Simulation summary

Hf2TaS3Te3, Sb substituting for Te (site 2 of 3) in a sheet, 1 in 9 by r2SCAN-L => E_vac − EF 4.67 eV
tetragonal Ta2WMn(110) surface (No. 123), 11.0 Å thick film by DFT (PBEsol) => E_vac − EF 4.77 eV